Simulation summary

An O atom (bonded to 3 Ga and 1 Zn; to 2 Ga and 1 Zn without the defect; 3.12 Å from the defect) at an O vacancy (charge +2; the missing O was bonded to 2 Ga and 1 Zn; nearest metals Ga at 1.9 Å, Ga at 2.0 Å, Zn at 2.0 Å, Zn at 3.2 Å and Ga at 3.3 Å) in amorphous gallium zinc oxide with an atomic Ga:Zn ratio of 2:1 was studied in r2SCAN (remark: not checked against measurements; a learned potential made the glass; includes a lasting rearrangement of the glass; without the cell's charged background, about 0.2 eV higher per unit of positive charge; with the core hole its sign may differ), where its O 1s binding energy shift in the initial-state approximation, relative to the O mean in the pristine film equals 0.29 eV and its initial-state O 1s core-level shift (CLS) from the same atom's binding energy in the pristine structure equals -0.03 eV.
An O atom (bonded to 2 Ga and 1 Zn; 2.74 Å from the defect) at an O vacancy holding one H (charge +1; as H on metal; the missing O was bonded to 2 Ga and 1 Zn; nearest metals Ga at 1.7 Å, Zn at 2.2 Å, Ga at 2.2 Å, Zn at 2.8 Å and Ga at 3.2 Å) in amorphous InGaZnO_x (In/Ga/Zn molar ratio 2/3/1) was studied in r2SCAN (remark: not checked against measurements; a learned potential made the glass; includes a lasting rearrangement of the glass; without the cell's charged background, about 0.2 eV higher per unit of positive charge; with the core hole its sign may differ), where its O 1s binding energy shift in the initial-state approximation, relative to the O mean in the pristine film equals 0.15 eV and its initial-state O 1s core-level shift (CLS) from the same atom's binding energy in the pristine structure equals 0.29 eV.
Within r2SCAN, an O atom (bonded to 3 In and 1 Zn; 3.21 Å from the defect) at interstitial H (charge +1; as a hydroxyl; nearest metals Zn at 2.5 Å, In at 2.6 Å, In at 2.6 Å, In at 3.0 Å and Zn at 3.2 Å) in amorphous indium zinc oxide with an atomic In:Zn ratio of 5:1 (remark: not checked against measurements; a learned potential made the glass; without the cell's charged background, about 0.2 eV higher per unit of positive charge; with the core hole its sign may differ) is found to have an O 1s binding energy shift in the initial-state approximation, relative to the O mean in the pristine film of 0.10 eV and an initial-state O 1s core-level shift (CLS) from the same atom's binding energy in the pristine structure of 0.07 eV.
An O atom (bonded to 2 In and 2 Zn; 3.76 Å from the defect) at interstitial H (charge +1; as a hydroxyl; nearest metals Zn at 2.4 Å, Zn at 2.5 Å, In at 2.6 Å, In at 2.7 Å and In at 2.7 Å) in amorphous indium zinc oxide with an atomic In:Zn ratio of 1:3 was studied in r2SCAN (remark: not checked against measurements; a learned potential made the glass; without the cell's charged background, about 0.2 eV higher per unit of positive charge; with the core hole its sign may differ), where its O 1s binding energy shift in the initial-state approximation, relative to the O mean in the pristine film equals 0.11 eV and its initial-state O 1s core-level shift (CLS) from the same atom's binding energy in the pristine structure equals 0.06 eV.
An O atom (bonded to 1 In and 3 Zn; 2.62 Å from the defect) at an O vacancy holding one H (charge +1; as H on metal; the missing O was bonded to 4 Zn; nearest metals Zn at 1.8 Å, Zn at 1.8 Å, Zn at 2.0 Å, Zn at 2.4 Å and Zn at 3.1 Å) in amorphous indium zinc oxide with an atomic In:Zn ratio of 1:2 was studied in r2SCAN (remark: not checked against measurements; a learned potential made the glass; without the cell's charged background, about 0.2 eV higher per unit of positive charge; with the core hole its sign may differ), where its O 1s binding energy shift in the initial-state approximation, relative to the O mean in the pristine film equals 0.28 eV and its initial-state O 1s core-level shift (CLS) from the same atom's binding energy in the pristine structure equals 0.26 eV.
Within r2SCAN, an O atom (bonded to 3 In; 3.90 Å from the defect) at interstitial H (charge -1; as a hydroxyl; nearest metals Ga at 2.3 Å, In at 2.7 Å, In at 2.8 Å, In at 2.9 Å and In at 3.1 Å) in amorphous indium gallium oxide with an atomic In:Ga ratio of 3:1 (remark: not checked against measurements; a learned potential made the glass; metals trap two of the electrons, and in HSE06 such forms are almost never as stable as charge +1; includes a lasting rearrangement of the glass; without the cell's charged background, about 0.2 eV higher per unit of positive charge; with the core hole its sign may differ) is found to have an O 1s binding energy shift in the initial-state approximation, relative to the O mean in the pristine film of -0.72 eV and an initial-state O 1s core-level shift (CLS) from the same atom's binding energy in the pristine structure of -0.18 eV.
Within r2SCAN, an O atom (bonded to 2 In and 1 Ga; 2.67 Å from the defect) at an O vacancy with two H 2.1 and 4.1 Å away (charge +2; as one H on metal and a hydroxyl; the missing O was bonded to 1 In and 2 Ga; the metals nearest to the vacant site are Ga at 2.4 Å, In at 2.5 Å, Ga at 2.6 Å, In at 3.2 Å and In at 3.3 Å) in amorphous InGaZnO_x (In/Ga/Zn molar ratio 3/2/1) (remark: not checked against measurements; a learned potential made the glass; without the cell's charged background, about 0.2 eV higher per unit of positive charge; with the core hole its sign may differ) is found to have an O 1s binding energy shift in the initial-state approximation, relative to the O mean in the pristine film of -0.41 eV and an initial-state O 1s core-level shift (CLS) from the same atom's binding energy in the pristine structure of -0.05 eV.
An O atom (bonded to 2 In and 2 Zn; 2.97 Å from the defect) at interstitial H (charge -1; as H on metal; nearest metals In at 1.8 Å, Zn at 2.2 Å, Zn at 2.5 Å, In at 2.7 Å and In at 3.0 Å) in amorphous indium zinc oxide with an atomic In:Zn ratio of 2:1 was studied in r2SCAN (remark: not checked against measurements; a learned potential made the glass; usually not the lowest form at this charge; includes a lasting rearrangement of the glass; without the cell's charged background, about 0.2 eV higher per unit of positive charge; with the core hole its sign may differ), where its O 1s binding energy shift in the initial-state approximation, relative to the O mean in the pristine film equals -0.19 eV and its initial-state O 1s core-level shift (CLS) from the same atom's binding energy in the pristine structure equals -0.06 eV.
An O atom (bonded to 1 Ga and 2 Zn; 3.01 Å from the defect) at interstitial H (charge -1; as a hydroxyl; nearest metals Zn at 2.5 Å, Zn at 2.5 Å, Zn at 3.3 Å, Zn at 3.4 Å and Zn at 3.6 Å) in amorphous Ga-Zn oxide (Ga:Zn = 1:5) was studied in r2SCAN (remark: not checked against measurements; a learned potential made the glass; it may ionize in a larger cell; metals trap two of the electrons, and in HSE06 such forms are almost never as stable as charge +1; without the cell's charged background, about 0.2 eV higher per unit of positive charge; with the core hole its sign may differ), where its O 1s binding energy shift in the initial-state approximation, relative to the O mean in the pristine film equals -0.77 eV and its initial-state O 1s core-level shift (CLS) from the same atom's binding energy in the pristine structure equals -0.26 eV.
Within r2SCAN, an O atom (bonded to 1 In and 3 Zn; 2.85 Å from the defect) at an O vacancy (charge 0; the missing O was bonded to 4 Zn; nearest metals Zn at 1.7 Å, Zn at 1.8 Å, Zn at 1.9 Å, Zn at 2.1 Å and Zn at 3.2 Å) in amorphous indium zinc oxide with an atomic In:Zn ratio of 1:5 (remark: not checked against measurements; a learned potential made the glass; it may ionize in a larger cell; with the core hole its sign may differ) is found to have an O 1s binding energy shift in the initial-state approximation, relative to the O mean in the pristine film of 0.20 eV and an initial-state O 1s core-level shift (CLS) from the same atom's binding energy in the pristine structure of 0.14 eV.
An O atom (neighbours Ga at 1.81 Å (which has 5 O), Ga at 1.84 Å (4 O), Zn at 2.06 Å (4 O)) in amorphous gallium zinc oxide with an atomic Ga:Zn ratio of 1:1 (defect-free, quenched sample 3) was studied in r2SCAN (remark: not checked against measurements; a learned potential made the glass), where its O 1s binding energy shift in the initial-state approximation, relative to the O mean in the pristine film equals -0.57 eV.
Within r2SCAN, an O atom (bonded to 2 In and 2 Ga; 3.88 Å from the defect) at an O vacancy with one H 2.5 Å away (charge -1; as H on metal; the missing O was bonded to 2 In, 1 Ga and 1 Zn; the metals nearest to the vacant site are In at 1.8 Å, In at 1.9 Å, Ga at 2.3 Å, Zn at 2.5 Å and Zn at 3.7 Å) in amorphous InGaZnO_x (In/Ga/Zn molar ratio 1/3/2) (remark: not checked against measurements; a learned potential made the glass; metals trap two of the electrons, and in HSE06 such forms are almost never as stable as charge +1; without the cell's charged background, about 0.2 eV higher per unit of positive charge; with the core hole its sign may differ) is found to have an O 1s binding energy shift in the initial-state approximation, relative to the O mean in the pristine film of 0.08 eV and an initial-state O 1s core-level shift (CLS) from the same atom's binding energy in the pristine structure of -0.34 eV.
Within r2SCAN, an O atom (neighbours Zn at 1.96 Å (which has 4 O), Zn at 2.02 Å (4 O), Zn at 2.08 Å (3 O), In at 2.26 Å (6 O); 2.35 Å from the defect) at an O vacancy (charge 0; the missing O was bonded to 4 Zn; nearest metals Zn at 1.6 Å, Zn at 1.6 Å, Zn at 1.7 Å, Zn at 2.1 Å and Ga at 3.5 Å) in amorphous InGaZnO_x (In/Ga/Zn molar ratio 5/1/6) (remark: not checked against measurements; a learned potential made the glass; with the core hole its sign may differ) is found to have an O 1s binding energy shift in the initial-state approximation, relative to the O mean in the pristine film of 0.26 eV and an initial-state O 1s core-level shift (CLS) from the same atom's binding energy in the pristine structure of 0.39 eV.
Within r2SCAN, an O atom (bonded to 1 In and 2 Ga; 3.05 Å from the defect) at an O vacancy (charge +2; the missing O was bonded to 3 In and 1 Ga; nearest metals In at 2.3 Å, In at 2.3 Å, Ga at 2.5 Å, In at 2.9 Å and Ga at 3.6 Å) in amorphous indium gallium oxide with an atomic In:Ga ratio of 1:2 (remark: not checked against measurements; a learned potential made the glass; includes a lasting rearrangement of the glass; without the cell's charged background, about 0.2 eV higher per unit of positive charge; with the core hole its sign may differ) is found to have an O 1s binding energy shift in the initial-state approximation, relative to the O mean in the pristine film of -0.03 eV and an initial-state O 1s core-level shift (CLS) from the same atom's binding energy in the pristine structure of 0.04 eV.
An O atom (bonded to 1 In, 1 Ga and 2 Zn; 3.04 Å from the defect) at an O vacancy holding one H (charge -1; as H on metal; the missing O was bonded to 3 In and 1 Zn; nearest metals In at 1.8 Å, In at 2.1 Å, Zn at 2.2 Å, In at 2.3 Å and Ga at 3.2 Å) in amorphous InGaZnO_x (In/Ga/Zn molar ratio 2/1/1) was studied in r2SCAN (remark: not checked against measurements; a learned potential made the glass; it may ionize in a larger cell; metals trap two of the electrons, and in HSE06 such forms are almost never as stable as charge +1; without the cell's charged background, about 0.2 eV higher per unit of positive charge; with the core hole its sign may differ), where its O 1s binding energy shift in the initial-state approximation, relative to the O mean in the pristine film equals -0.30 eV and its initial-state O 1s core-level shift (CLS) from the same atom's binding energy in the pristine structure equals -0.02 eV.
An O atom (bonded to 3 In; 3.09 Å from the defect) at an O vacancy holding one H (charge -1; as H on metal; the missing O was bonded to 3 In and 1 Zn; nearest metals In at 2.1 Å, In at 2.1 Å, Zn at 2.2 Å, In at 2.6 Å and Zn at 3.7 Å) in amorphous InGaZnO_x (In/Ga/Zn molar ratio 10/1/1) was studied in r2SCAN (remark: not checked against measurements; a learned potential made the glass; it may ionize in a larger cell; metals trap two of the electrons, and in HSE06 such forms are almost never as stable as charge +1; without the cell's charged background, about 0.2 eV higher per unit of positive charge; with the core hole its sign may differ), where its O 1s binding energy shift in the initial-state approximation, relative to the O mean in the pristine film equals -0.55 eV and its initial-state O 1s core-level shift (CLS) from the same atom's binding energy in the pristine structure equals -0.09 eV.